formula  space group  system  functional  remark  defect formation energy [eV]
orthorhombic TiNbW2N4  Pmm2  neutral W vacancy (V_W) (site 1 of 2), 32-atom supercell, elemental reference states  MS-PBEl  doubtful: it includes the strain energy of another functional's geometry  -0.40